First-principles data

1. GeSi$_{7}$ [Cm], -2.4% (001) biaxial strain: LDA min. optical phonon freq. at Γ (imag. as negative) 84.93 1/cm
2. AuRbF$_{6}$ [R$\bar{3}$m], keeping the CsAuF$_{6}$ lattice: r2SCAN min. optical phonon freq. at Γ (imag. as negative) -26.64 1/cm, average ε$_{∞}$ 2.185, n$_{avg}$ (long-wavelength limit, mean over directions) 1.478, extraordinary minus ordinary refractive index 0.031
3. BaNi2P2 [I4/mmm]: HSE06 min. optical phonon freq. at Γ (imag. as negative) -82.27 1/cm
4. MgGeN$_{2}$ [R3m], -0.5% uniaxial deformation along [0001]: PET-MAD-S 1.6 (machine-learned potential) min. optical phonon freq. at Γ (imag. as negative) 172.3 1/cm, average lattice thermal conductivity at 300 K 54.47 W/(m·K), in-plane (⊥ c) lattice thermal conductivity at 300 K 59.45 W/(m·K), c-axis component of the lattice thermal conductivity tensor at 300 K 44.50 W/(m·K), average lattice thermal conductivity of the isotopically pure crystal at 300 K 62.02 W/(m·K)
5. BiNbO4 [C2/c], +2% biaxial strain in the (001) plane: HSE06 min. optical phonon freq. at Γ (imag. as negative) 36.00 1/cm
6. Hf$_{2}$Ge [I4/mcm], biaxially strained by -3% in the (001) plane, cell otherwise fixed: PBEsol min. optical phonon freq. at Γ (imag. as negative) 101.2 1/cm
7. In$_{2}$CuSnAu$_{2}$ [C2]: PBEsol min. optical phonon freq. at Γ (imag. as negative) 31.91 1/cm
8. TiHf$_{2}$Se$_{6}$ [R$\bar{3}$], -1.5% (0001) biaxial strain: r2SCAN+D3(BJ) min. optical phonon freq. at Γ (imag. as negative) 59.28 1/cm
9. CuMg [P4/mmm], keeping the MgNi lattice: PBEsol min. optical phonon freq. at Γ (imag. as negative) 279.4 1/cm
10. AlPt$_{2}$CdBa [I$\bar{4}$m2]: SevenNet-l3i5 (machine-learned potential) min. optical phonon freq. at Γ (imag. as negative) 43.49 1/cm
11. AlGa3Se6 [P1]: PET-OMAD-S (machine-learned potential) min. optical phonon freq. at Γ (imag. as negative) 52.87 1/cm
12. YInSe2 [R3m]: HSE06 min. optical phonon freq. at Γ (imag. as negative) 41.02 1/cm